Calculations on Ra₃KF₆ (space group R3̄m) with rev-vdW-DF2 yield a ΔH_f of -3.5 eV per atom.
With r2SCAN meta-GGA, we obtain for SnPtS (space group Pca2₁) a ΔH_f of -0.7 eV per atom.
Calculations on Zr₂AlSiTe₂ (space group P4̄m2) with r2SCAN+rVV10 yield a ΔH_f of -0.8 eV per atom.
Calculations on Zr₃CaP₄ (space group R3̄m) with r2SCAN meta-GGA yield a ΔH_f of -1.5 eV per atom.
With r2SCAN meta-GGA, we obtain for Hg₃BaTe (space group P4/nmm) a ΔH_f of -0.8 eV per atom.
With r2SCAN meta-GGA, we obtain for Fe₂ThSiC (space group Cmcm) a ΔH_f of -0.4 eV per atom.
With vdW-DF-cx, we obtain for Pt₃PdLi₄H₄ (space group P4/mmm) a ΔH_f of -0.4 eV per atom.
Calculations on Zr₂CCl₂ (space group P3̄m1) with r2SCAN+rVV10 yield a ΔH_f of -1.8 eV per atom.
With r2SCAN meta-GGA, we obtain for Pb₆SnC₇O₂₁ (space group R3) a ΔH_f of -1.5 eV per atom.
Calculations on LiCdInSe3 (space group Cm) with r2SCAN+rVV10 yield a ΔH_f of -0.9 eV per atom.
With r2SCAN meta-GGA, we obtain for lithium metagermanate (space group Pna2₁) a ΔH_f of -2.1 eV per atom.
With DFT (PBE), we obtain for Rh₂ScYB₄ (space group Pmn2₁) a ΔH_f of -0.7 eV per atom.
With r2SCAN meta-GGA, we obtain for NbScB₂ (space group Amm2) a ΔH_f of -0.7 eV per atom.
With r2SCAN+rVV10, we obtain for NaCaSb (space group P63/mmc) a ΔH_f of -0.9 eV per atom.
Calculations on Be₃Ni₄Ge (space group P4/mmm) with r2SCAN meta-GGA yield a ΔH_f of -0.3 eV per atom.
Calculations on ZrK₂S₃ (space group Cmc2₁) with r2SCAN+rVV10 yield a ΔH_f of -1.7 eV per atom.
With r2SCAN meta-GGA, we obtain for AlCuGeSiAs₄ (space group I4̄) a ΔH_f of -0.2 eV per atom.
Calculations on ScNaSi₂O₆ (space group C2/c) with r2SCAN meta-GGA yield a ΔH_f of -3.2 eV per atom.
Calculations on defect chalcopyrite Al₂HgSe₄ (space group I4̄) with r2SCAN meta-GGA yield a ΔH_f of -0.8 eV per atom.
Calculations on Ca3In2As4 (space group Pnnm) with r2SCAN+rVV10 yield a ΔH_f of -1.0 eV per atom.
In experiments on Sn2Na (phase not stated), the formation enthalpy is -20 kcal/mol, or -0.289 eV/atom (298 K). With r2SCAN meta-GGA, we obtain for Sn₂Na (space group P4/nmm) a ΔH_f of -0.1 eV per atom.
With r2SCAN meta-GGA, we obtain for ZnNa₂SiSe₄ (space group I4̄2m) a ΔH_f of -0.9 eV per atom.
Calculations on CuScTe2 (space group R3m) with HSE06 hybrid DFT yield a ΔH_f of -1.0 eV per atom.
Calculations on Li3Cu4Se4 (space group C2/m) with r2SCAN+rVV10 yield a ΔH_f of -0.7 eV per atom.
With r2SCAN+rVV10, we obtain for Cs₂ZnOsC₆N₆ (space group Fm3̄m) a ΔH_f of -0.3 eV per atom.
With r2SCAN meta-GGA, we obtain for Th₂As₃S (space group P4mm) a ΔH_f of -1.5 eV per atom.
With r2SCAN meta-GGA, we obtain for SrZnSiSe4 (space group Ama2) a ΔH_f of -1.2 eV per atom.
Calculations on Pt₃Ge₂ (space group Cmcm) with r2SCAN meta-GGA yield a ΔH_f of -0.4 eV per atom.
With r2SCAN+rVV10, we obtain for strontium niobium oxynitride (space group I4cm) a ΔH_f of -2.6 eV per atom.
With r2SCAN+rVV10, we obtain for NiCs₂O₂ (space group I4/mmm) a ΔH_f of -1.3 eV per atom.
With DFT (PBEsol), we obtain for LaGaSiO (space group P4/nmm) a ΔH_f of -1.6 eV per atom.
Calculations on NbCsS₂ (space group P6₃/mmc) with r2SCAN+rVV10 yield a ΔH_f of -1.3 eV per atom.